Computed values

compound, symmetry, measured, method, result
beta-GaO(OH), Pmn21, GaO(OH) (phase not stated): density 5.23 g/cm³ (orthorhombic), DFT-r2SCAN, theoretical density 5.43 g/cm3; energy relative to competing phases 17 meV per atom; cohesive energy of the solid 4.42 eV atom⁻¹
ThIrTe, P4/nmm, -, r²SCAN+rVV10, theoretical density 11.88 g/cm3; energy relative to competing phases 145 meV per atom; cohesive energy of the solid 6.48 eV atom⁻¹; N(E_F) 0.42 per eV per atom
half-Heusler NbRuSb, F-43m, -, r²SCAN+rVV10, theoretical density 9.04 g/cm3; energy relative to competing phases -204 meV per atom; cohesive energy of the solid 5.94 eV atom⁻¹
CaZn25OS25, R3, -, DFT-r2SCAN, theoretical density 4.08 g/cm3; cohesive energy of the solid 3.26 eV atom⁻¹
ScMo6S8, R-3, -, DFT-r2SCAN, theoretical density 5.47 g/cm3; cohesive energy of the solid 5.08 eV atom⁻¹; N(E_F) 0.323 per eV per atom
double perovskite Ba2MgTeO6, -, -, r²SCAN+rVV10, theoretical density 6.52 g/cm3; energy relative to competing phases -91 meV per atom; cohesive energy of the solid 5.19 eV atom⁻¹
Ba2Mo3RuP4, P42/mcm, -, DFT-PBE, theoretical density 6.25 g/cm3; cohesive energy of the solid 5.03 eV atom⁻¹; N(E_F) 0.72 per eV per atom
KGaBr4 (potassium tetrabromogallate), P212121, -, r²SCAN+rVV10, theoretical density 3.52 g/cm3; cohesive energy of the solid 2.99 eV atom⁻¹
AcPdGe, P63/mmc, -, DFT-r2SCAN, theoretical density 9.02 g/cm3; cohesive energy of the solid 4.80 eV atom⁻¹; N(E_F) 0.781 per eV per atom
Li4AsCl, I41/amd, -, DFT-r2SCAN, theoretical density 2.10 g/cm3; energy relative to competing phases 78 meV per atom; cohesive energy of the solid 2.91 eV atom⁻¹
Ni5Al, P2/m, -, DFT-PBE, theoretical density 7.87 g/cm3; energy relative to competing phases 74 meV per atom; cohesive energy of the solid 4.75 eV atom⁻¹; N(E_F) 1.36 per eV per atom
TiNbPd8, Amm2, -, DFT-r2SCAN, theoretical density 10.96 g/cm3; energy relative to competing phases 7 meV per atom; cohesive energy of the solid 4.86 eV atom⁻¹; N(E_F) 0.40 per eV per atom
AcRu2B2, Fddd, -, DFT-PBE, theoretical density 9.46 g/cm3; energy relative to competing phases -61 meV per atom; cohesive energy of the solid 6.39 eV atom⁻¹; N(E_F) 0.46 per eV per atom
LaRh6Ge4, P-6m2, -, DFT-r2SCAN, theoretical density 10.04 g/cm3; energy relative to competing phases -41 meV per atom; cohesive energy of the solid 5.52 eV atom⁻¹; N(E_F) 0.34 per eV per atom
ThTeO4, Pca21, -, r²SCAN+D4, theoretical density 8.05 g/cm3
delafossite CuCoO2, -, -, DFT-r2SCAN, theoretical density 6.56 g/cm3; energy relative to competing phases -60 meV per atom; cohesive energy of the solid 4.69 eV atom⁻¹
GdRu3Si2, P6/mmm, -, DFT-r2SCAN, theoretical density 8.88 g/cm3; energy relative to competing phases 104 meV per atom; cohesive energy of the solid 6.06 eV atom⁻¹; N(E_F) 0.58 per eV per atom
CuTaTc2S4, P-1, -, DFT-r2SCAN, theoretical density 6.91 g/cm3; energy relative to competing phases -61 meV per atom; cohesive energy of the solid 5.34 eV atom⁻¹
La2GeI2, P-3m1, -, r²SCAN+rVV10, theoretical density 5.33 g/cm3; energy relative to competing phases -14 meV per atom; cohesive energy of the solid 4.57 eV atom⁻¹
AcSi2P2N7, Pmn21, -, DFT-r2SCAN, theoretical density 5.17 g/cm3; energy relative to competing phases 70 meV per atom; cohesive energy of the solid 5.59 eV atom⁻¹
Al2(SeO3)3 (aluminium selenite), P63/m, -, DFT-r2SCAN, theoretical density 3.90 g/cm3; cohesive energy of the solid 4.57 eV atom⁻¹
ScPS4 (scandium thiophosphate), C2/m, -, r²SCAN+rVV10, theoretical density 2.50 g/cm3; energy relative to competing phases 14 meV per atom; cohesive energy of the solid 4.42 eV atom⁻¹
In2Re3Se6, C2/c, -, DFT-r2SCAN, theoretical density 7.88 g/cm3; energy relative to competing phases 56 meV per atom; cohesive energy of the solid 4.32 eV atom⁻¹
B2 TiRu, -, -, DFT-r2SCAN, theoretical density 8.58 g/cm3; energy relative to competing phases -287 meV per atom; cohesive energy of the solid 6.32 eV atom⁻¹; N(E_F) 0.23 per eV per atom